DFT results

formula; space group; system; method; remark; result
the reaction Ru(CH2CHCHCH2)(PhEt)* → Ru(PhEt)* + CH2CHCHCH2* on Ru(0001) precovered with 7.5 CO per nm²; -; 1.59 nm² cell, PhEt: ethylbenzene; harmonic transition-state theory on RPBE//rev-vdW-DF2; "an adsorbate's ring lies on the surface, and has nearly left its metal; an adsorbed state may be short-lived; a lower path may have been missed; only an estimate, as no saddle converged; may be too fast, as any rise to the separated fragments isn't counted; the reactant is unbound in this method, so this means little"; "log10 of the forward rate constant in s⁻¹ at 200 °C 13.0; log10 of the forward rate constant in s⁻¹ at 300 °C 13.1; log10 of the forward rate constant in s⁻¹ at 400 °C 13.1"
α-aluminum(III) oxide; -; defect pair of a gallium substitutional on aluminum and a carbon substitutional on aluminum (Ga_Al–C_Al), charge +3, spin 1, about C1 symmetry, nucleus: Al with 6 O at 1.82 to 1.99 Å, 1.88 Å from the atom with the most spin; r2SCAN on HSE06 geometries; the isotropic part lacks core polarization; "isotropic ²⁷Al HFCC -11.6 MHz; ²⁷Al dipolar hyperfine coupling b (A∥ = a_iso + 2b) 0.48 MHz"
amorphous phase of CaMgSi2O6; -; reaction Si-O + HF → Si-F + H-O of one molecule with one Si-O bond, reactant state with adjacent molecule, typical Si–O bond 1.67 Å, attacked Si with 4 O, leaving O bonded to 2 Si and 1 Ca, angles to the bond 88° and 111°; r2SCAN+rVV10; "a learned potential made the glass; other bonds change too"; "net Bader charge of the silicon atom under attack 3.21 e; Bader charge of the leaving oxygen -1.66 e; Bader effective charge of the F atom originating from the molecule -0.80 e; Bader charge on the transferred H atom 0.70 e"
the reactant complex of the gas-phase abstraction Rh(Me-amd)(CO)2 + NH2 → Rh(CH3NC(CH2)NCH3)(CO)2 + NH3; -; "doublet; Me-amd: N,N'-dimethylacetamidinate"; ωB97X-D3(BJ); -; "entropy relative to the separated reactants at 298 K and 1 bar -115.4 J/(mol K); sum of Hirshfeld atomic charges Σq over the fragment from reactant 1 0.01 e; net unpaired spin population on the atoms from the first reactant 0.01"
monoclinic zirconium(IV) oxide; P2_1/c, no. 14; defect pair of an oxygen-site vacancy and a titanium substitutional on zirconium (V_O–Ti_Zr), charge +1, spin 1/2, on the O site with 3 Zr at a mean 2.09 Å, about C1 symmetry, nucleus: Zr with 6 O at 2.00 to 2.25 Å, 3.59 Å from the atom with the most spin; DD-PBE0 on HSE06 geometries; not checked against measurements; ⁹¹Zr nuclear quadrupole coupling constant (NQCC) -51.7 MHz
wurtzite GaN co-doped with Mg (16.7% of cation sites) and Hf (16.7% of cation sites); -; +2% biaxially strained (0001) film, disorder represented by a single Ga32Mg8Hf8N48 SQS, concerted polarization flip through the flat-layered hexagonal structure; r2SCAN+rVV10; not checked against measurements; "ferroelectric switching barrier 245.1 meV per formula unit; relative energy of the reversed state (initial state = 0, dopants not redistributed) -0.7 meV per formula unit; spontaneous polarisation along c, taken as half the switched charge 110.5 μC/cm2"
amorphous indium gallium zinc oxide with an atomic ratio of In:Ga:Zn = 1:4:1; -; "In atom (bonded to 5 O; 3.12 Å from the defect) at interstitial H (charge -1; as H on metal; nearest metals Ga at 1.6 Å, Ga at 2.1 Å, In at 3.1 Å, Ga at 3.3 Å and Ga at 3.4 Å)"; LAK on r2SCAN geometries; "such values missed their lab check, which had only other elements; a learned potential made the glass; usually not the lowest form at this charge; includes a lasting rearrangement of the glass"; ¹¹⁵In quadrupolar coupling constant C_Q 115 MHz
In vacancy near the interface of pseudomorphic In0.5Ga0.5As on InP(001); -; distance from interface 1 into InP = 6.7 Å, 4 bonds to P; TASK; "one site in one model; shallow levels aren't counted; the defect moves or rebonds away from this site"; "stable charge state q at EF = EV (In0.5Ga0.5As) 1 e; favored charge state under n-type-limit conditions, EF = EC of In0.5Ga0.5As -3 e"
shorted FeCAP made of (001)-oriented Pca21 ZrO2 and (111)-oriented, titanium-terminated TiC electrodes; -; 8 cation planes thick, rock-salt TiC strained to fit the film, abrupt single-domain model, polarization counted from cubic fluorite, at the interface that the polarization points toward; r2SCAN+rVV10; "not checked against measurements; the film became distorted at an interface; the film reconstructed here"; "2D density of O(film)···Ti(electrode) close contacts 22.5 per nm²; minimum distance between O in the film and Ti in the electrode 2.10 angstrom; average O(film)–Ti(electrode) bond length 2.21 angstrom; 2D density of Zr(film)···Ti(electrode) close contacts 23.8 per nm²; minimum distance between Zr in the film and Ti in the electrode 2.93 angstrom; average Zr(film)–Ti(electrode) bond length 3.32 angstrom"
dissociation of adsorbed SiH3N(CH3)2 into adsorbed N(CH3)2 and SiH3 on the Si-terminated (112) surface of tetragonal WSi2 carrying 6.4 Br atoms per nm²; -; surface cell area 1.24 nm²; harmonic transition-state theory on optB88-vdW//rev-vdW-DF2; "the same calculation in rev-vdW-DF2 missed its lab check on clean surfaces' barriers; the surface itself rearranges; the layer has a lower arrangement that the search missed; may be too fast, as any rise to the separated fragments isn't counted"; "log10 of the forward rate constant in s⁻¹ at 200 °C -11.6; log10 of the forward rate constant in s⁻¹ at 300 °C -7.9; log10 of the forward rate constant in s⁻¹ at 400 °C -5.2"
ZnO; P63mc; wurtzite structure, in biaxial tension in (10-10), equal strains in the plane, free along its normal; r2SCAN; past the first instability in r2SCAN; "average biaxial true stress at 14% equibiaxial strain 22.3 GPa; average biaxial true stress at 15% equibiaxial strain 22.2 GPa; average biaxial true stress at 16% equibiaxial strain 15.7 GPa"
the reaction Ir(EtCp)(chd)* → Ir(cyclo[CH2CHCHCHCHCH])(EtCp)* + H* on Ir(211) precovered with 7.7 CO per nm²; -; 1.82 nm² cell, chd: 1,3-cyclohexadiene; harmonic transition-state theory on rev-vdW-DF2; "this method missed its lab check on clean surfaces' barriers; may be too fast, as any rise to the separated fragments isn't counted"; log10 γ (reaction probability per gas-phase collision with the surface, no blocking by the layer, 300 °C) 0.0
SiH3SiHSiH3 adsorbed on Ru/Si-terminated CsCl-type RuSi(110) precovered with 3.1 PF3 per nm²; -; surface cell area 0.97 nm²; rev-vdW-DF2; "this method missed its lab check on clean surfaces; an adsorbate has partly split; an adsorbed state may be short-lived"; E_form using SiH4 gas and H2 gas as references -2.00 eV
4H-carborundum; -; defect pair of a beryllium substitutional on silicon and a boron substitutional on carbon (Be_Si–B_C), most favourable atomic arrangement for each defect charge; HSE06; not checked against measurements; "relaxation volume in charge state -1 with the Fermi level at the valence band maximum 4.2 Å³; Ω_rel for q = -1 with EF at the conduction-band minimum 3.8 Å³; formation energy shift per percent of tensile biaxial (001) strain, q = -1, at EF = EV -47 meV/%; rate of change of the formation energy with uniaxial-stress tensile strain along [100], q = -1, Fermi energy at the valence band edge, lowest value over orientations -64 meV/%; strain coefficient of the formation energy (tension positive) for uniaxial loading along [100] with free lateral relaxation, most positive over orientations, charge -1, Fermi level at EV 4 meV/%"
gallium monophosphide; -; tantalum substitutional on gallium (Ta_Ga), q = 0, S = 1, ~Td; DD-PBE0 on HSE06 geometries; -; "integrated spin density summed over all Ga sites 0.33 electrons; integrated spin density summed over all P sites 0.37 electrons; integrated spin density summed over all Ta sites 1.30 electrons"
IrSi; Pnma; He migration by the interstitial mechanism, on the way He takes a site of Si and pushes that atom out, in the fastest direction, along [010], under 1 bar of He, as if the solution stayed dilute and no compound formed; RPBE + harmonic transition-state theory on rescaled r2SCAN geometries and vibrations; "not checked against measurements; the barrier within one plane is at rougher settings; one hop wasn't confirmed by a DFT saddle, so a barrier may be higher"; "log₁₀[Φ/(atoms m⁻¹ s⁻¹)] at 100 °C -43.9; log₁₀[Φ/(atoms m⁻¹ s⁻¹)] at 400 °C -17.2; log₁₀[Φ/(atoms m⁻¹ s⁻¹)] at 800 °C -4.7"
hafnium(IV) oxide; Pca2_1, no. 29; aluminum substitutional on hafnium (Al_Hf), spin-polarized, total moment 2 μB at charge state +1 and 1 μB at charge state 0; DD-r2SCAN; the same atoms are lower as another defect; "offset ΔQ of the potential energy curve minima for charge states +1 and 0 3.20 amu^½ Å; maximum ionic displacement between the +1 and 0 charge states 0.17 angstrom"
Ga dangling bond with two Sb and one O back-bond near the Al2O3/Ga-terminated GaSb(001) interface; -; 0.2 Å into the GaSb from interface 1, the upper cation-terminated (001) face of GaSb against Al2O3, total charge 0, reaction: Ga• + HF → Ga-F + H; r2SCAN; "one path at one site in one model; the released atom ends up bonded, not free; an end point may not be fully relaxed; the path dips below its start; the reactants have a lower arrangement; not checked against measurements"; initial-state energy on the reaction path, measured from the bare neutral dangling bond and isolated HF -0.17 eV
SiBr3N(CH3)2(ads) → SiBr2N(CH3)2(ads) + Br(ads) on tetragonal MoSi2(110) (Mo/Si termination); -; -; harmonic transition-state theory on r2SCAN+rVV10//rev-vdW-DF2; "the same calculation in rev-vdW-DF2 missed its lab check on barriers; further bonds break past the saddle"; "lg(k_rev/s⁻¹) at 300 °C, site-normalised, unit coverages 5.1; log10 of the reactive sticking probability at 300 °C 0.0"
transition state of the gas-phase ligand exchange Sn(CH3)4 + Si(CH3)3(N(CH3)2) → Sn(N(CH3)2)(CH3)3 + Si(CH3)4; -; on the singlet surface; ωB97X-D3(BJ); -; "distance between the Sn and C atoms of the bond being broken 2.60 angstrom; MBO(Sn–C) for the breaking bond 0.38; distance between the Si and N atoms of the bond being broken 1.89 angstrom; MBO(Si–N) for the breaking bond 0.67; length of the forming Sn–N bond 2.18 angstrom; Sn–N Mayer bond order (forming bond) 0.49"
5-atom molybdenum cluster supported on bare β-Si3N4(0001); -; lowest-energy geometry found, no chemical reaction with the support; rev-vdW-DF2; "the same calculation in r2SCAN+rVV10 missed its lab check; an atom lies within the surface; includes a change of depth between the clusters; the surface is metastable, as it has a lower form"; reaction energy for dissociation into adsorbed fragments of 3 and 2 atoms -1.71 eV
wolfram; Im-3m, no. 229; Sn solute atom at the (110) surface, unreconstructed vicinal (5 4 -1) surface, steps along [1-11], terrace width 11.6 Å, one Sn per 8.2 Å of step length, relative to Sn substituting for a surface-layer W atom at the terrace center; RPBE on rescaled PBEsol geometries; "not checked against measurements; the guest largely left this site as it relaxed"; site energy E_site of an impurity substituting for an outermost-layer W atom at the bottom of the step 1.39 eV
otherwise clean InP(111)A-(2×2); -; reaction Cl* + H* → HCl(g) (recombinative desorption) at two bonded surface atoms (In-Cl and P-H), 1.80 nm² surface cell; RPBE//r2SCAN+rVV10; not checked against measurements; "reaction energy to the separated products 1.03 eV; reaction energy ΔE before by-product desorption, products adsorbed 0.97 eV; desorption energy E_des (gaseous product) 0.06 eV"
amorphous indium gallium zinc oxide with an atomic ratio of In:Ga:Zn = 2:1:2; -; O atom (bonded to 2 In and 2 Ga at 1.88 to 2.25 Å), quenched structure 7, no defects; r2SCAN; "such values missed their lab check; a learned potential made the glass"; "oxygen-17 quadrupolar coupling C_Q -1.99 MHz; EFG asymmetry parameter η 0.62"